formula, functional, energy relative to the initial configuration [eV]
"Si: the Si(001) surface with 2 F and 1 Si added, structure 62eeec", PBEsol, -2.69